At the DFT (r2SCAN) level, Pd1 Y1 Zn2 (space group Cmcm) shows an interband ε2 (0.5 eV) of 80, an interband ε2 (0.75 eV) of 52, an interband ε2 (1 eV) of 42, an interband ε2 (1.25 eV) of 28, an interband ε2 (1.5 eV) of 20 and an interband ε2 (2 eV) of 13.
According to DFT (r2SCAN), Ge1 Pt5 (space group C2/m) has an interband ε2 (0.5 eV) of 123, an interband ε2 (0.75 eV) of 73, an interband ε2 (1 eV) of 59, an interband ε2 (1.25 eV) of 51, an interband ε2 (1.5 eV) of 37 and an interband ε2 (2 eV) of 25.
According to DFT (r2SCAN), Mg1 O6 Pt1 Sr2 (space group Fm-3m) has an interband ε2 (3 eV) of 0.18 and an interband ε2 (5 eV) of 3.3.
According to r2SCAN+rVV10, As3 Cd2 Eu2 (space group C2/m) has an interband ε2 (0.5 eV) of 15, an interband ε2 (0.75 eV) of 9.1, an interband ε2 (1 eV) of 7.7, an interband ε2 (1.25 eV) of 4.4, an interband ε2 (1.5 eV) of 4.9 and an interband ε2 (2 eV) of 7.7.
According to DFT (r2SCAN), Cu4 Pt3 Zn1 (space group Immm) has an interband ε2 (0.5 eV) of 58, an interband ε2 (0.75 eV) of 44, an interband ε2 (1 eV) of 43, an interband ε2 (1.25 eV) of 37, an interband ε2 (1.5 eV) of 34 and an interband ε2 (2 eV) of 23.
At the DFT (r2SCAN) level, B4 Nb2 Zr1 (space group Immm) shows an interband ε2 (3 eV) of 17 and an interband ε2 (5 eV) of 11.
According to DFT (r2SCAN), MgZr5In4 (space group P4/mmm) has an interband ε2 (0.5 eV) of 54, an interband ε2 (0.75 eV) of 32, an interband ε2 (1 eV) of 25, an interband ε2 (1.25 eV) of 18, an interband ε2 (1.5 eV) of 16 and an interband ε2 (2 eV) of 15.
At the DFT (r2SCAN) level, Y3Au4Sn2Si2 (space group Immm) shows an interband ε2 (0.5 eV) of 35, an interband ε2 (0.75 eV) of 31, an interband ε2 (1 eV) of 34, an interband ε2 (1.25 eV) of 29, an interband ε2 (1.5 eV) of 26 and an interband ε2 (2 eV) of 23.
According to DFT (r2SCAN), FeCo5In4 (space group P4/mmm) has an interband ε2 (0.5 eV) of 27, an interband ε2 (0.75 eV) of 19, an interband ε2 (1 eV) of 21, an interband ε2 (1.25 eV) of 21, an interband ε2 (1.5 eV) of 22 and an interband ε2 (2 eV) of 21.
At the DFT (r2SCAN) level, Pd1 Pt1 Rh6 (space group P4/mmm) shows an interband ε2 (0.5 eV) of 154, an interband ε2 (0.75 eV) of 80, an interband ε2 (1 eV) of 61, an interband ε2 (1.25 eV) of 51, an interband ε2 (1.5 eV) of 40 and an interband ε2 (2 eV) of 28.
According to DFT (r2SCAN), Au1 Ge1 Hf4 N2 (space group P-6m2) has an interband ε2 (3 eV) of 10 and an interband ε2 (5 eV) of 6.1.
According to DFT (r2SCAN), Hf4 Pd1 Ru3 (space group Pmmm) has an interband ε2 (3 eV) of 13 and an interband ε2 (5 eV) of 13.
According to DFT (r2SCAN), β-ditantalum nitride has an interband ε2 (3 eV) of 20 and an interband ε2 (5 eV) of 11.
According to DFT (r2SCAN), Al3 Hf3 Ni2 Rh1 (space group P-62m) has an interband ε2 (0.5 eV) of 40, an interband ε2 (0.75 eV) of 33, an interband ε2 (1 eV) of 19, an interband ε2 (1.25 eV) of 18, an interband ε2 (1.5 eV) of 20 and an interband ε2 (2 eV) of 30.
At the DFT (r2SCAN) level, Pd1 Rh2 Y4 (space group I-42d) shows an interband ε2 (3 eV) of 14 and an interband ε2 (5 eV) of 5.7.
According to DFT (r2SCAN), Y12InGa6 (space group Im-3) has an interband ε2 (0.5 eV) of 42, an interband ε2 (0.75 eV) of 35, an interband ε2 (1 eV) of 33, an interband ε2 (1.25 eV) of 32, an interband ε2 (1.5 eV) of 26 and an interband ε2 (2 eV) of 23.
According to DFT (r2SCAN), Pt4 Si3 Sn1 Y2 (space group P-4m2) has an interband ε2 (0.5 eV) of 40, an interband ε2 (0.75 eV) of 20, an interband ε2 (1 eV) of 14, an interband ε2 (1.25 eV) of 15, an interband ε2 (1.5 eV) of 14 and an interband ε2 (2 eV) of 17.
At the DFT (r2SCAN) level, Ir1 Mo1 Nb1 Ti1 (space group F-43m) shows an interband ε2 (3 eV) of 29 and an interband ε2 (5 eV) of 16.
According to DFT (r2SCAN), Nb2 Pt1 V3 (space group P63/mmc) has an interband ε2 (0.5 eV) of 95, an interband ε2 (0.75 eV) of 58, an interband ε2 (1 eV) of 50, an interband ε2 (1.25 eV) of 43, an interband ε2 (1.5 eV) of 37 and an interband ε2 (2 eV) of 32.
At the DFT (r2SCAN) level, Mg11 Pd1 Sr1 (space group C2/m) shows an interband ε2 (3 eV) of 5.2 and an interband ε2 (5 eV) of 1.5.
According to DFT (r2SCAN), Cr1 Ga2 Ir1 (space group Fm-3m) has an interband ε2 (3 eV) of 14 and an interband ε2 (5 eV) of 11.
According to DFT (r2SCAN), Ge1 Pd1 Sc1 (space group P-6m2) has an interband ε2 (3 eV) of 12 and an interband ε2 (5 eV) of 12.
According to DFT (r2SCAN), Au3 In1 Zr4 (space group P4/mmm) has an interband ε2 (0.5 eV) of 78, an interband ε2 (0.75 eV) of 47, an interband ε2 (1 eV) of 27, an interband ε2 (1.25 eV) of 20, an interband ε2 (1.5 eV) of 13 and an interband ε2 (2 eV) of 11.
At the r2SCAN+rVV10 level, Hg1 Pd2 Rb2 (space group R-3m) shows an interband ε2 (3 eV) of 3.0 and an interband ε2 (5 eV) of 1.9.